Calculated properties

the aqueous cleavage of the Zr-O bond of Zr(OH)3-OZr(OH)3 (a cluster model of ZrO2) by water (helped by NH3) (3 further explicit waters, etchant at 1 mol/L, hydrolysis) was studied in r2SCAN-D4/SMD//B3LYP-D4 (remark: this method missed its lab check; in ωB97M-V/SMD it lies below a neighboring minimum, so is no barrier from that side; includes the metal's uptake of water; the metal may hold too few waters; forms with a further bridge, which can be much lower, were left out), where its Gibbs free energy of activation for Zr–O bond cleavage at 25 °C relative to the separated reactants equals -26.3 kJ mol⁻¹.

Within PBE0-D3(BJ)/SMD//B3LYP-D4, the aqueous cleavage of the Nb-N bond of NbO(OH)2-NHNbO(OH)2 (a cluster model of the oxidised surface of a nitride of Nb) by acid hydrolysis with H3O⁺ (3 further explicit waters, etchant at 1 mol/L, hydrolysis) (remark: this method missed its lab check; no saddle was found, so a constrained structure stands in for it; includes the metal's uptake of water; the metal may hold too few waters; forms with a further bridge, which can be much lower, were left out) is found to have a Gibbs free energy of activation for Nb–N bond cleavage at 25 °C relative to the separated reactants of -19.3 kJ mol⁻¹.

Within PBE0-D3(BJ)/SMD//B3LYP-D4, the reaction of aqueous OH⁻ with SiH(SiH₃)₂-Cl (a cluster model of Si after halogen etching) that breaks the Si-Cl bond (microsolvated by 3 additional H2O, c(etchant) = 1 mol/L, direct path without an adduct) (remark: this method missed its lab check; no saddle was found, so a constrained structure stands in for it; in ωB97M-V/SMD it lies below a neighboring minimum, so is no barrier from that side) is found to have a Gibbs energy at 25 °C of the activated complex (forming Si···O, breaking Si···Cl, transfer of H) minus that of the isolated reactants of 38.5 kJ mol⁻¹.

OH⁻-mediated Sn–O bond cleavage in the Sn(OH)₃-OSi(OH)₃ cluster model of tin silicate in aqueous solution (3 additional explicit water molecules, 1 M etchant, hydrolysis) was studied in ωB97M-V/SMD//B3LYP-D4 (remark: this method missed its lab check; no saddle was found, so a constrained structure stands in for it; includes the metal's uptake of water; the metal may hold too few waters; forms with a further bridge, which can be much lower, were left out), where its Gibbs free energy of activation for Sn–O bond cleavage at 25 °C relative to the separated reactants equals -64.7 kJ mol⁻¹.

the reaction in which OH⁻ cleaves the Zr–N bond of Zr(OH)₃-NHZr(OH)₃, a model fragment of an oxidised zirconium nitride surface, in an aqueous medium (3 additional explicit water molecules, 1 M etchant, hydrolysis) was studied in ωB97M-V/SMD//B3LYP-D4 (remark: this method missed its lab check; no saddle was found, so a constrained structure stands in for it; includes the metal's uptake of water; the metal may hold too few waters; forms with a further bridge, which can be much lower, were left out), where its Gibbs free energy of activation for Zr–N bond cleavage at 25 °C relative to the separated reactants equals -117.9 kJ mol⁻¹.

Within ωB97M-V/C-PCM//B3LYP-D4, the aqueous oxidation of the Ge-Ge bond of GeH2(GeH3)-GeH3 (a cluster model of germanium) by peracetic acid with HF (3 more explicit waters, c(etchant) = 1 mol/L, etchant preassembled, oxidation in one step) (remark: this method missed its lab check; probably too high, as this functional overestimates saddles with a long O-O bond) is found to have a Gibbs energy of the transition state relative to the separated reactants (2 Ge-O bonds form, Ge-Ge breaks, O-O breaks and H transfer, 25 °C) of 164.7 kJ/mol.

Within r2SCAN-D4/SMD//B3LYP-D4, the aqueous cleavage of the Si-Si bond of Si(SiH3)2(OH)-SiH3 (a cluster model of silicon) by water (helped by H3PO4) (3 further explicit waters, etchant at 1 mol/L, direct path with no adduct) (remark: this method missed its lab check) is found to have a transition-state free energy relative to infinitely separated reactants at 25 °C (Si–O bond forms as Si–Si bond breaks, with 3 H transfers) of 118.9 kJ mol⁻¹ and a product-complex free energy at 25 °C, referenced to the free reactants of -57.9 kJ mol⁻¹.

Within ωB97M-V/SMD//B3LYP-D4, H₂O₂-induced Ge–Ge bond oxidation in a GeH(GeH₃)₂-GeH₃ cluster modeling elemental Ge under aqueous conditions (extra explicit H2O: 3, etchant: 1 mol/L, mechanism: one-step oxidation) (remark: this method missed its lab check; probably too high, as this functional overestimates saddles with a long O-O bond) is found to have a Gibbs energy of the transition state relative to the separated reactants (2 Ge-O bonds form, Ge-Ge breaks, O-O breaks and 4 H transfers, 25 °C) of 178.8 kJ/mol.